Simulation summary

1. dissociation step *CH2NH2 → *CH2 + *NH2 on the (111) facet of Mo: harmonic transition-state theory on rev-vdW-DF2 (remark: this method missed its lab check on barriers) log10 of the forward rate constant in s⁻¹ (200 °C) 5.3, log10 of the forward rate constant in s⁻¹ (300 °C) 6.8, log10 of the forward rate constant in s⁻¹ (400 °C) 7.9, log10 of the backward rate constant in s⁻¹ (300 °C, per site at unit coverages) -1.5
2. CH3C(C)CCCH3(a) → 2 CH3CC(a) over Ru(10-11): harmonic transition-state theory on r2SCAN+rVV10//rev-vdW-DF2 (remark: the same calculation in rev-vdW-DF2 missed its lab check on barriers) log10 of the forward rate constant in s⁻¹ (200 °C) 5.3, log10 of the forward rate constant in s⁻¹ (300 °C) 6.8, log10 of the forward rate constant in s⁻¹ (400 °C) 7.8, log10 of the backward rate constant in s⁻¹ (300 °C, per site at unit coverages) 1.4